Calculated properties

PoSbI (space group C2/m), substitutional silicon on the antimony site (SiSb), 1 out of 12
functional: PET-MAD-S 1.6 (machine-learned potential)
remark: doubtful: it includes the strain energy of another functional's geometry
substitution energy: 1.37 eV

Hf3Si2 (space group P4/mbm), substitutional molybdenum on the silicon site (MoSi), 1 out of 12
functional: r²SCAN
substitution energy: 3.47 eV

SnS2 (space group R-3m), substitutional silver on the tin site (AgSn) (site 1 of 2), 1 out of 12
functional: HSE06
remark: doubtful: it includes the strain energy of another functional's geometry
substitution energy: 3.46 eV

Ti5Ni3 (space group P4/mmm), substitutional scandium on the titanium site (ScTi) (14-fold site), 1 out of 20
functional: LDA
remark: doubtful: it includes the strain energy of another functional's geometry
substitution energy: 0.18 eV

eta-Fe5Si3, substitutional lithium on the silicon site (LiSi), 1 out of 12
functional: GGA-PBEsol
substitution energy: 2.47 eV

UH2O4 (space group Cmce), substitutional nitrogen on the oxygen site (NO) (2-fold site), 1 out of 24
functional: GGA-PBEsol
substitution energy: 5.47 eV

Ba2In2O5 (space group Ima2), substitutional aluminum on the indium site (AlIn) (4-fold site), 1 out of 8
functional: r²SCAN
substitution energy: -4.00 eV

NaAuI4O12 (space group P1), substitutional tungsten on the iodine site (WI) (site 2 of 4), 1 out of 8
functional: GGA-PBEsol
remark: doubtful: two programs disagree under PBEsol
substitution energy: -4.97 eV